## Cd2Ga2O5 in R3m
DFT (PBEsol) results
polycrystalline shear modulus in the Voigt-Reuss-Hill approximation: 23.87 GPa
isotropic Young's modulus in the Voigt–Reuss–Hill (VRH) scheme: 67.90 GPa
elastic constant C11: 167.0 GPa
elastic constant C12: 137.8 GPa
elastic constant C13: 109.4 GPa
elastic constant C33: 275.6 GPa

## ZrSnBr8 in P2
MACE-MPA-0+D3(BJ) (machine-learned potential) results
polycrystalline shear modulus in the Voigt-Reuss-Hill approximation: 5.20 GPa
isotropic Young's modulus in the Voigt–Reuss–Hill (VRH) scheme: 12.99 GPa
Poisson's ratio from the Hill-averaged bulk and shear moduli: 0.248

## Co2CuAl in Fm-3m
HSE06 hybrid DFT results
remark: doubtful
polycrystalline shear modulus in the Voigt-Reuss-Hill approximation: 60.14 GPa
isotropic Young's modulus in the Voigt–Reuss–Hill (VRH) scheme: 154.0 GPa
elastic constant C11: 156.2 GPa
elastic constant C12: 97.39 GPa
elastic constant C44: 96.77 GPa
Poisson's ratio from the Hill-averaged bulk and shear moduli: 0.281

## ordered In0.5Ga0.5N in Cm
r2SCAN meta-GGA results
polycrystalline shear modulus in the Voigt-Reuss-Hill approximation: 77.71 GPa
isotropic Young's modulus in the Voigt–Reuss–Hill (VRH) scheme: 201.0 GPa
max. Γ phonon freq. (computed cell): 651.9 cm⁻¹
ΔH_mix relative to InN (P63mc) and GaN (P63mc): 59.58 meV/atom
Poisson's ratio from the Hill-averaged bulk and shear moduli: 0.293
empirical Vickers hardness estimate: 11.73 GPa

## YCo4Sn in Cmmm
PET-OMat-S (machine-learned potential) results
polycrystalline shear modulus in the Voigt-Reuss-Hill approximation: 49.33 GPa
isotropic Young's modulus in the Voigt–Reuss–Hill (VRH) scheme: 128.1 GPa
max. Γ phonon freq. (computed cell): 284.9 cm⁻¹
Poisson's ratio from the Hill-averaged bulk and shear moduli: 0.299
longitudinal wave velocity of the polycrystalline aggregate: 4.653 km/s
transverse elastic wave velocity in the polycrystal: 2.493 km/s

## Cd2Cs2SSe2 in C2/m
PET-OMAD-S (machine-learned potential) results
polycrystalline shear modulus in the Voigt-Reuss-Hill approximation: 9.84 GPa
isotropic Young's modulus in the Voigt–Reuss–Hill (VRH) scheme: 25.49 GPa
Poisson's ratio from the Hill-averaged bulk and shear moduli: 0.295
longitudinal wave velocity of the polycrystalline aggregate: 2.610 km/s
transverse elastic wave velocity in the polycrystal: 1.408 km/s
Debye temperature from elastic constants: 146.6 K

## HfS2 in Fd-3m
r2SCAN meta-GGA results
polycrystalline shear modulus in the Voigt-Reuss-Hill approximation: 33.80 GPa
isotropic Young's modulus in the Voigt–Reuss–Hill (VRH) scheme: 82.57 GPa
elastic constant C11: 81.42 GPa
elastic constant C12: 33.42 GPa
elastic constant C44: 42.52 GPa
Poisson's ratio from the Hill-averaged bulk and shear moduli: 0.222

## In4GaP3Sb2 in R3m
PET-OMAD-S (machine-learned potential) results
polycrystalline shear modulus in the Voigt-Reuss-Hill approximation: 22.38 GPa
isotropic Young's modulus in the Voigt–Reuss–Hill (VRH) scheme: 58.85 GPa
elastic constant C11: 82.16 GPa
elastic constant C12: 37.27 GPa
elastic constant C13: 33.34 GPa
elastic constant C33: 105.8 GPa

## SrSbH in R3m
PET-OMat-S (machine-learned potential) results
polycrystalline shear modulus in the Voigt-Reuss-Hill approximation: 14.21 GPa
isotropic Young's modulus in the Voigt–Reuss–Hill (VRH) scheme: 36.32 GPa
elastic constant C11: 46.07 GPa
elastic constant C12: 18.17 GPa
elastic constant C13: 19.77 GPa
elastic constant C33: 38.49 GPa

## Ag2Cu2CaBa in P-3m1
PET-OMAD-S (machine-learned potential) results
polycrystalline shear modulus in the Voigt-Reuss-Hill approximation: 18.33 GPa
isotropic Young's modulus in the Voigt–Reuss–Hill (VRH) scheme: 48.48 GPa
elastic constant C11: 83.71 GPa
elastic constant C12: 38.80 GPa
elastic constant C13: 33.72 GPa
elastic constant C33: 48.73 GPa

## GaTlO2Cl2 in C2/c
MACE-MPA-0+D3(BJ) (machine-learned potential) results
polycrystalline shear modulus in the Voigt-Reuss-Hill approximation: 17.99 GPa
isotropic Young's modulus in the Voigt–Reuss–Hill (VRH) scheme: 45.48 GPa
max. Γ phonon freq. (computed cell): 625.8 cm⁻¹
ΔH_mix relative to TlOCl (Pmmn) and GaOCl (Pmmn): 24.27 meV/atom
Poisson's ratio from the Hill-averaged bulk and shear moduli: 0.264

## Ba4PBr5 in Immm
DFT (PBEsol) results
polycrystalline shear modulus in the Voigt-Reuss-Hill approximation: 11.69 GPa
isotropic Young's modulus in the Voigt–Reuss–Hill (VRH) scheme: 29.89 GPa
max. Γ phonon freq. (computed cell): 200.6 cm⁻¹
Poisson's ratio from the Hill-averaged bulk and shear moduli: 0.279
longitudinal wave velocity of the polycrystalline aggregate: 2.989 km/s
transverse elastic wave velocity in the polycrystal: 1.656 km/s